| Formula | Symmetry | System | Method | Remark | Result |
|---|---|---|---|---|---|
| In4GaAlN3As3 | Cm | at 15 GPa | rMS-RPBEl | doubtful: the cell's symmetry or starting geometry may have kept it from a lower structure | density of states within about 0.4 eV of the Fermi energy 0.189 states/eV per atom |
| SiSe2 | Ibam | at 2 GPa | rev-vdW-DF2 | doubtful: it relaxed to a cell whose proportions differ from the given one's by over 8% | median optical transition energy E_med 5.397 eV |
| NiAu2 | C2/m | at 16 GPa | r²SCAN | doubtful | average volume per atom 14.1 Å3/atom |
| Cd4AtI7 | Cm | - | r2SCAN+rVV10 | - | theoretical bandgap 2.34 eV |
| ordered Zr0.5Ti1.5N | Imma | - | SevenNet-l3i5 (machine-learned potential) | without LO-TO splitting | maximum zone-center phonon frequency (no LO-TO splitting) 528 cm-1 |
| BaPb2 | P-3m1 | - | PET-OMAD-S (machine-learned potential) | - | average volume per atom 36.5 Å3/atom |
| In3Al2P2As3 | Imm2 | - | EV93 | - | reciprocal of the direction-averaged inverse hole effective mass 0.232 m0 |
| Pd4CuAu | C2/m | - | PET-OMAD-S (machine-learned potential) | - | heat of formation -0.06 eV atom⁻¹ |